## Ag2SnCl6 (silver tin chloride) (Fm-3m), cell parameters taken from K2SnCl6
PBEsol results
mean electron effective mass: 0.38 m_e

## MgSn5O6 (magnesium tin oxide) (Cm)
SCAN results
mean electron effective mass: 0.33 m_e

## Ba4Zr3SnO12 (barium zirconium tin oxide) (P4/mmm)
PBEsol results
mean electron effective mass: 0.59 m_e

## Al3As2Sb (I-4m2)
r2SCAN results
remark: doubtful
mean electron effective mass: 0.35 m_e

## GeI6K2Sn (Pm)
r2SCAN results
mean electron effective mass: 0.36 m_e

## defect chalcopyrite HgAl2Se4 (I-4), at 2 GPa
PBEsol results
mean electron effective mass: 0.16 m_e

## Al3PAsSb (P3m1)
PBE results
remark: doubtful
mean electron effective mass: 0.14 m_e

## TiSiO4 (P2), at 5 GPa
AM05 results
remark: doubtful
mean electron effective mass: 2.82 m_e

## SnGeSeTe (Pm)
r2SCAN+rVV10 results
mean electron effective mass: 0.26 m_e

## Al2B2BaO7 (R32), biaxially strained by +3% in the (0001) plane
PBE results
mean electron effective mass: 0.54 m_e

## B3 AlAs, -0.75% [111] uniaxial strain
PBEsol results
remark: doubtful: the result may have an error that comes from the set-up or the analysis
mean electron effective mass: 0.31 m_e
observed: unstrained AlAs (zincblende, F-43m): electron mass 0.35 m_e (300 K)

## GaInBN3 (P3m1)
PBEsol results
mean electron effective mass: 0.17 m_e

## PbSbS2Br (C2/m), -1% uniaxial strain along [100]
r2SCAN+rVV10 results
mean electron effective mass: 0.35 m_e

## GeO8Sn3 (Immm)
r2SCAN results
mean electron effective mass: 0.22 m_e

## BaCaTi2O6 (barium calcium titanium oxide) (Amm2)
mBJ results
mean electron effective mass: 0.92 m_e

## GeO4Si (P21), biaxially strained by +1.6% in the (001) plane
revPBE+D3(BJ) results
mean electron effective mass: 0.66 m_e